Calculated properties

| formula | theory | remark | result |
|---|---|---|---|
| R-3m Al4C3(0001) on Fd-3m MgAl2O4(111) | r2SCAN+rVV10 | - | work of interfacial separation 2.01 J/m²; shortest interatomic distance across the interface 1.90 Å; interface dipole Δ 2.00 eV |
| Ni2Si(101) (Pnma)/Mo2B(101) (I4/mcm) | r2SCAN+rVV10 | - | work of interfacial separation 4.74 J/m²; shortest interatomic distance across the interface 2.05 Å; ΔΦ (Ni2Si relative to Mo2B) 0.897 eV |
| Bi(0001) (R-3m)/TlBr(110) (Pm-3m) | r2SCAN+rVV10 | this method failed a lab check: work of separation | work of interfacial separation 0.335 J/m² |
| WSeS/In2Se3-tet van der Waals heterostructure | HSE06 with r2SCAN's spin-orbit shift | - | theoretical energy gap of In2Se3-tet 1.50 eV; theoretical energy gap of WSeS 1.90 eV |